Simulation summary

GeHMe(CF)(OMe), 250 °C | B3LYP-D3(BJ) saddle energies with OrbMol vibrations in transition-state theory and a hole-coating simulation | log₁₀ of the saturation dose for coating the hole, in Pa·s: 7.32